Computed values

monoclinic Ag6Cu3AlIn2 (C2/m) by BLYP (remark: doubtful: it includes the strain energy of another functional's geometry) => mixing energy relative to Ag2CuAl and Ag2CuIn in the P4/mmm structure 4.646 meV/atom